SG4 predicts that a free-standing 2D crystal of TaSn$_4$S$_5$Se$_5$ (space group Cm, no. 8) (1-layer) (remark: doubtful) has an E$_{vac}$ − E$_F$ of 5.30 eV. GGA-PBEsol predicts that Sc$_2$HfZr$_2$Co$_2$ (space group P1, no. 1) has a mean atomic volume of 18.7 Å³/atom. r2SCAN meta-GGA predicts that D019 Ni$_3$In has a mean atomic volume of 12.7 Å³/atom. HSE06 hybrid DFT predicts that Pd$_6$Ge$_2$Sb(10$\bar{1}$0) surface (space group P$\bar{6}$2m, no. 189) (film thickness 12.3 Å) has a theoretical electronic band gap of 0.00 eV. GGA-PBEsol predicts that ordered MgZr$_{0.5}$Ti$_{0.5}$ (space group P4mm, no. 99) has a B$_0$ of 61 GPa. WC gives Ti$_4$GaGe$_7$ (space group C2, no. 5) a density of states N(E) averaged over approximately E$_F$ ± 0.4 eV of 0.296 states/eV per atom. HSE06 hybrid DFT gives Ca$_2$ScIn$_3$O$_8$ (space group Cm, no. 8) a ΔH$_{mix}$ relative to CaSc$_2$O$_4$ (Cmcm) and CaIn$_2$O$_4$ (Cmcm) of 8.179 meV/atom. GGA-PBEsol predicts that the (010) surface of Ag3Zn3Al2 (space group C2/m) (9.1 Å film) has an E$_{vac}$ − E$_F$ of 4.52 eV. r2SCAN meta-GGA predicts that Y2Fe2CSn2 (space group C2/m) (remark: without LO-TO splitting) has a highest optical phonon frequency at Γ of 910 cm⁻¹. OFR2 predicts that ordered LaP$_{0.5}$As$_{0.5}$ (space group P4/mmm, no. 123) (remark: doubtful: it includes the strain energy of another functional's geometry) has a ΔE$_f$ of -1.72 eV/atom. PET-OMAD-S (machine-learned potential) gives GaAl$_3$N$_2$P$_2$(010) surface (space group Cm, no. 8) (film thickness 6.9 Å) a surface energy γ of 0.49 J/m². r2SCAN meta-GGA predicts that a substitutional magnesium impurity at the cadmium site (MgCd) (site 1 of 4) in Cd$_2$Zn$_2$S$_3$Se (space group R3m, no. 160) (1 out of 12) has an a-axis lattice constant of 3.998 Å, a c-axis lattice parameter of 79.85 Å, an average distance from the impurity site to the 4 nearest atoms of 2.431 Å and a volume change per atom of -0.497 %. HSE06 hybrid DFT gives Lu substituting for Hf in rock-salt HfN (space group Fm-3m) (1 in 27) a density of states N(E) averaged over approximately E$_F$ ± 0.4 eV of 0.234 states/eV per atom. DFT-LDA gives the neutral sulfur self-interstitial (S$_{\mathrm{i}}$) in MgZn$_2$S$_3$ (space group I$\bar{4}$m2, no. 119) (30-atom supercell, elemental reference states) (remark: doubtful: it includes the strain energy of another functional's geometry) a ΔE$_f$ of 0.81 eV. PBEsol+DMFT predicts that Mg$_2$CoZn$_3$ (space group R$\bar{3}$m, no. 166) has a largest local d moment surviving at long times in the paramagnet of 0.212 Bohr magnetons and a largest instantaneous d-electron local moment of 1.332 Bohr magnetons. GGA-PBEsol predicts that a neutral manganese monovacancy (VMn) in MnRh$_5$Cu$_2$ (space group I4/mmm, no. 139) (32-atom supercell) (remark: doubtful: it relaxed to a cell whose proportions differ from the given one's by over 8%) has a density of states N(E) averaged over approximately E$_F$ ± 0.4 eV of 1.158 states/eV per atom, a degree of spin polarisation around E$_F$ of 17.08 %, a net spin magnetization integrated over the cell of 4.769 Bohr magnetons and a max. atomic spin moment m$_s$ of 2.397 Bohr magnetons.